DFT results

ScTaO4 in P21, +4.5% biaxial strain in the (100) plane, other dimensions held | PBEsol | hole mass (harmonic mean over directions): 1.143 m_e | energy relative to the unstrained cell: 57.11 meV/atom | mean in-plane stress, positive in tension: 16.24 GPa